First-principles data

Within GW (G0W0@r²SCAN), Sr3GaN3 in P63/m is found to have a computed band gap of 1.43 eV.